DFT results

hexagonal lanthanum sesquioxide, Sr_La-Vac_O, charge 0, spin 1/2, on the O site with 6 La at a mean 2.73 Å, about Cs symmetry, nucleus: Sr with 6 O at 2.38 to 2.87 Å, part of the defect, 5.65 Å from the atom with the most spin
functional: DD-PBE0 on HSE06 geometries
nuclear quadrupole coupling constant of ⁸⁷Sr: 52.1 MHz
atomic spin population (Voronoi partitioning): 0.109 electrons

monoclinic hafnium(IV) oxide, Sr_Hf-W_Hf, charge -2, spin 1, about C1 symmetry, nucleus: Sr with 7 O at 2.27 to 2.47 Å, part of the defect, 3.34 Å from the atom with the most spin
functional: HSE
nuclear quadrupole coupling constant of ⁸⁷Sr: 49.6 MHz
EFG asymmetry (Vxx − Vyy)/Vzz: 0.21
atomic spin population (Voronoi partitioning): 0.001 electrons
s-projected spin magnetization within the atom's PAW sphere: 0.001 electrons

tetragonal strontium titanium trioxide, Rh_Ti, charge 0, spin 1/2, about C1 symmetry, nucleus: Sr with 12 O at 2.64 to 2.88 Å, 3.36 Å from the atom with the most spin
functional: HSE
remark: some of the distortion may be the host's own
nuclear quadrupole coupling constant of ⁸⁷Sr: -5.33 MHz
EFG asymmetry (Vxx − Vyy)/Vzz: 0.88
atomic spin population (Voronoi partitioning): 0.000 electrons

monoclinic zirconium(IV) oxide (P2₁/c, #14), Cl_O-Sr_Zr, charge -2, spin 1/2, on the O site with 3 Zr at a mean 2.09 Å, about C1 symmetry, nucleus: Sr with 6 O at 2.28 to 2.52 Å and 1 Cl at 2.74 Å, part of the defect, 3.64 Å from the atom with the most spin
functional: PBEsol on HSE06 geometries
nuclear quadrupole coupling constant of ⁸⁷Sr: 54.4 MHz
atomic spin population (Voronoi partitioning): 0.001 electrons

beta-gallium sesquioxide, Sr_Ga, charge +1, spin 1, on the Ga site with 6 O at a mean 2.00 Å, about Cs symmetry, nucleus: Sr with 7 O at 2.25 to 2.87 Å, part of the defect, 2.39 Å from the atom with the most spin
functional: HSE
remark: a lower, rearranged state exists
nuclear quadrupole coupling constant of ⁸⁷Sr: -82.9 MHz
EFG asymmetry (Vxx − Vyy)/Vzz: 0.02
atomic spin population (Voronoi partitioning): 0.020 electrons
s-projected spin magnetization within the atom's PAW sphere: 0.003 electrons
spin-up minus spin-down p occupation in the atom's PAW sphere: 0.014 electrons
d contribution to the site's PAW-sphere spin magnetisation: 0.009 electrons